First-principles data

* dried a-SiO$_{2}$ substrate with strained Si exposed at the surface and free OH at 1.4 groups/nm², reaction Ru(tmm)(CO)3 → Ru(tmm)(CO)2* + CO (Ru(tmm)(CO)3 = tricarbonyl(trimethylenemethane)ruthenium) at a full inhibitor layer of aniline (bound by aniline → C6H6N* + H*; 1.4 per nm²), less one molecule per cell,, supercell area 1.45 nm², p$_{gas}$ = 10 Pa: transition-state theory on ωB97M-V//r²SCAN+rVV10 (remark: not checked against measurements; an unconfirmed saddle; one patch of a glass that a learned potential made; the slab has a lower form; with estimated vibrations) base-10 logarithm of the unimolecular rate constant from the adsorbed state in s⁻¹ at 250 °C -4.2
* a-Al$_{2}$O$_{3}$ (7.2 OH/nm²), reaction O-H* + Hf(MeCp)2Me(OMe) → O-Hf(MeCp)2Me* + MeOH (Hf(MeCp)2Me(OMe) = methoxo(methyl)bis(methylcyclopentadienyl)hafnium), supercell area 2.22 nm², p$_{gas}$ = 10 Pa: transition-state theory on optB88-vdW//r²SCAN+rVV10 (remark: r2SCAN+rVV10 missed its lab check on sticking probabilities; a lower path may exist; includes a rearrangement of the surface; one patch of a glass that a learned potential made; the slab has a lower form; with estimated vibrations) base-10 logarithm of the unimolecular rate constant from the adsorbed state in s⁻¹ at 250 °C 8.3
* a-HfO$_{2}$ (6.7 OH/nm²), reaction [CH3O3S]* + HfCl4 → Cl* + [CH3O3S]HfCl3* at a full inhibitor layer of methanesulfonic acid (bound by MeSO3H + OH* → CH3SO3* + H2O; 4.2 per nm²), less one molecule per cell,, supercell area 1.19 nm², p$_{gas}$ = 10 Pa: transition-state theory on optB88-vdW//r²SCAN+rVV10 (remark: not checked against measurements; one patch of a glass that a learned potential made; other bonds change too; the reference layer relaxed to a lower form; with estimated vibrations) base-10 logarithm of the unimolecular rate constant from the adsorbed state in s⁻¹ at 250 °C 5.2
* bare TiN(100), reaction HBpin → C6H12BO2* + H* (by C-H scission, on the surface's metal atoms; HBpin = pinacolborane), 1.16 nm² cell, gas at 10 Pa: transition-state theory on rev-vdW-DF2//r²SCAN+rVV10 (remark: this method missed its lab check on sticking probabilities; with estimated vibrations) base-10 logarithm of the unimolecular rate constant from the adsorbed state in s⁻¹ at 250 °C -6.5